{"compound": "CaZnSi", "space_group": "P6₃/mmc, no. 194", "method": "r²SCAN+rVV10", "computed Eg [eV]": 0.00}
{"compound": "CsCrTe2", "space_group": "R-3m", "method": "r²SCAN+rVV10", "computed Eg [eV]": 0.63}
{"compound": "Pb4CdS5", "space_group": "Immm", "method": "DFT (r2SCAN)", "computed Eg [eV]": 0.88}
{"compound": "Ca₃Cu₂Al₇", "space_group": "C2/m, no. 12", "method": "DFT-PBEsol", "remark": "doubtful: it relaxed to a cell whose proportions differ from the given one's by over 8%", "computed Eg [eV]": 0.00}